Formula & System & Method & Remark & Result \\
\hline
(101) surface of α-cristobalite SiO$_2$ with 4.9 single Si-OH groups per nm² & reaction O-H* + RuCp2 → O-Ru(C5H5)* + CpH (RuCp2 = bis(cyclopentadienyl)ruthenium), 1.63 nm² cell & r²SCAN+rVV10 & - & zero-point correction to the transition-state energy (relative to the separated reactants) 0.00 eV \\
bare amorphous HfO2 & reaction [C2H6N]* + Ru(tmm)(CO)3 → [C2H6N]Ru(tmm)(CO)2* + CO (Ru(tmm)(CO)3 = tricarbonyl(trimethylenemethane)ruthenium) at a full inhibitor layer of (dimethylamino)trimethylsilane (bound by SiMe3(NMe2) → SiC3H9* + C2H6N*; 0.8 per nm²), 1.19 nm² cell & r²SCAN+rVV10 & not checked against measurements; one patch of a glass that a learned potential made & reaction energy (from the separated reactants to the adsorbed products) 0.35 eV; reaction energy (from the separated reactants to the separated products) 0.81 eV \\